Computed values

amorphous SiO2 with a surface OH density of 4.1 nm⁻², reaction O-H* + (O)2Ta(NMe2)3* → (O)3Ta(NMe2)2* + HNMe2 (later ligand exchange; following O-H* + Ta(NMe2)5 → O-Ta(NMe2)4* + HNMe2 and then O-H* + O-Ta(NMe2)4* → (O)2Ta(NMe2)3* + HNMe2; the grafted Ta is bonded to two O of the surface), 1.45 nm² cell | transition-state theory on rev-vdW-DF2//r2SCAN+rVV10 (remark: r2SCAN+rVV10 missed its lab check on barriers; a higher saddle may lie on the way; one patch of a glass that a learned potential made) | log10 of the first-order rate constant for barrier crossing in 1/s at 100 °C: 6.0 | log10 of the first-order rate constant for barrier crossing in 1/s at 200 °C: 7.4 | log10 of the first-order rate constant for barrier crossing in 1/s at 300 °C: 8.3 | log10 of the first-order rate constant for barrier crossing in 1/s at 400 °C: 9.0